DFT results

La2Cr4Si3GeC2 [I4mm]; DFT (PBEsol); electronic DOS in a window of about ±0.4 eV centered on the Fermi energy: 0.728 states/eV per atom; spin polarization P close to the Fermi level: 4.56 %; GH: 121.5 GPa; Hill Young's modulus EH: 290.8 GPa; highest phonon frequency at q = 0 for the cell used in the calculation: 661.7 1/cm; maximum site-projected spin moment: 0.256 μB
InGa4P2Sb3 [R3m], neutral Ga vacancy (site 1 of 4), 30-atom cell; BLYP; electronic DOS in a window of about ±0.4 eV centered on the Fermi energy: 0.261 states/eV per atom
Ca4 Ge4 In1 Sn1 [P4/m]; BEEF-vdW; electronic DOS in a window of about ±0.4 eV centered on the Fermi energy: 0.468 states/eV per atom
Hf1 N7 Ti4 Zr2 [R3m], substitutional lead on the titanium site (site 1 of 4), 25% Pb-doped; HSEsol; electronic DOS in a window of about ±0.4 eV centered on the Fermi energy: 0.204 states/eV per atom
Ga1 Si2 Ti5 [I4/mcm], neutral silicon vacancy, 32-atom supercell; r²SCAN+D3(BJ)-ATM; electronic DOS in a window of about ±0.4 eV centered on the Fermi energy: 1.060 states/eV per atom
Ta5Co [C2/m], (100) surface, 19.2 Å film; HSE06 hybrid DFT; work function Φ: 4.04 eV
N1 Sc1 Ti1 (100) surface [Pnma], film thickness 10.6 Å; HSE06 hybrid DFT; calculated band gap: 0.00 eV
Se2 V1 [R3m], isolated sheet, 1-layer; DFT-LDA (remark: doubtful: it includes the strain energy of another functional's geometry); heat of formation: -0.65 eV atom⁻¹
Bi2 In1 Se4 [R-3m], isolated sheet, 1-layer; LDA+SOC; work function Φ: 4.94 eV
Ni3 Sb1 Sn2 (100) surface [Cmcm], film thickness 17.7 Å; DFT (PBEsol); surface energy σ: 1.41 J/m²
MoF5 [C2/c], neutral F vacancy (site 2 of 3), 36-atom cell; r²SCAN+rVV10; mean outward displacement of first-shell atoms from the defect site: 0.339 Å; greatest distance moved by any host atom: 0.629 Å
Co1 Nd1 Sb2 [P4/nmm]; vdW-DF2; calculated band gap: 0.00 eV
Ba1 Cu1 Sn1 [P4/nmm]; DFT (PBEsol) (remark: without LO-TO splitting); highest Γ-point phonon frequency: 164 1/cm
Ga6AlN7 [I-4m2], C substituting for N (site 2 of 4), 14.3% C; HSE06 hybrid DFT; calculated highest occupied to lowest unoccupied eigenvalue gap: 0.000 eV
Cd3Hg2S5 [Imm2], (010) surface, 10.3 Å film; HLE17; electron affinity (EA): 5.48 eV
Pd4 Sc1 Sn2 Y1 (11-20) surface [R-3m], film thickness 4.6 Å; r2SCAN meta-GGA; calculated band gap: 0.00 eV